Simulation summary

## EuRh₂Ga₈ in Pbam, No. 55
DFT-r2SCAN results
d_NN(Rh–Ga): 2.37 angstrom
shortest Ga–Ga distance: 2.59 angstrom
d_NN(Eu–Ga): 3.10 angstrom

## V₆P₂N in C2/m, No. 12
DFT-r2SCAN results
C44: 139 GPa
C55: 139 GPa
C66: 151 GPa
C15: 6.5 GPa
C25: 8.5 GPa
C35: -9.7 GPa

## Ba3Ir2Zn in P21/c
DFT-r2SCAN results
principal EFG component V_zz at the Zn site: -12.1 ×10²¹ V/m²
asymmetry parameter η of the Zn EFG tensor: 0.04
magnitude of the Zn quadrupole coupling constant: 35.6 MHz
highest-frequency Zn NQR line: 10.7 MHz

## CuNiF2 in R-3m
r2SCAN+U+rVV10 results
magnetic moment per atom: 0.50 μB per atom

## PdCrO₄ in Cmcm, No. 63
DFT-r2SCAN results
hole effective mass along b: 1.3 m₀
hole mass along the a-axis: 2.3 m₀
hole eff. mass (c direction): 8.1 m₀

## BaAg₄Te₃ in P4/mmm, No. 123
r2SCAN + SOC results
r2SCAN E_g w/ SOC: 0.33 eV

## Fr3P2 in C2/c
r2SCAN+rVV10 results
P spin moment magnitude (with SOC): 0.15 Bohr magnetons
net spin moment μ_S from a spin-orbit calculation: 0.99 μB per formula unit

## Sr3BiFe2O9 in P-3m1
DFT-HSE06 results
magnitude of the largest Fe magnetic moment within atomic spheres: 3.77 Bohr magnetons

## Ag₄Zn₈Al in Pmm2, No. 25
DFT-r2SCAN results
width of the photon-energy range with hyperbolic dispersion: 0.00 eV
mean ε2 over 800–2500 nm (interband only, no Drude term): 55

## BaCu₄TiO(PO₄)₄ in P4/nmm, No. 129
r2SCAN+U results
P 3p electron count per atom (filled states): 1.0
band center ε_3p − E_VBM of occupied P states: -5.38 eV
O 2p electron count per atom (filled states): 5.1
band center ε_2p − E_VBM of occupied O states: -3.07 eV

## Rb2BePo2 in Ibam
r2SCAN+rVV10 results
electron mass parallel to the c-axis: 0.18 m₀
electron effective mass along the b axis: 0.19 m₀
electron effective mass along the a axis: 0.19 m₀

## Ta₂Fe₃Al in P6₃/mmc, No. 194
DFT-r2SCAN results
incompressibility: 188 GPa